First-principles data

Crystal & System & Method & Remark & Result \\
\hline
a-SiCN:H with 21 at.% H (modeled as Si$_{46}$N$_{32}$C$_{26}$H$_{28}$) & reaction Si-H + HCl → Si-Cl + H2 of one molecule with one Si-H bond, at one typical bond of length 1.5 Å, where the Si under attack is bound to H at 1.50 Å and three C at 1.82, 1.84 and 1.88 Å, and the departing H to 1 Si & PBE0-D3(BJ) on r2SCAN+rVV10 geometries & not checked against measurements; the glass is a bond-switching model; other bonds change too; this glass's gap and easiest reactions may be those of defects & energy of the molecule beside the bond before it reacts (relative to the free gas and the empty glass) 0.65 eV \\
wurtzite zinc oxide & Zn-site Tc, charge +1, spin 2, about Cs symmetry, nucleus: O with 3 Zn at 1.95 to 2.03 Å and 1 Tc at 2.05 Å, 2.05 Å from the atom with the most spin, mean of 2 alike & r2SCAN on HSE06 geometries & - & quadrupole coupling eQVzz/h of ¹⁷O 0.96 MHz; net spin on the atom (in its Voronoi cell) 0.157 electrons \\